DFT results

- Ru₂GaB in C2/c, no. 15, platinum dopant on a ruthenium site, on 1 of 12 sublattice sites: DFT-PBEsol mean density of states in a window of roughly ±0.4 eV centred on EF 0.466 states/eV per atom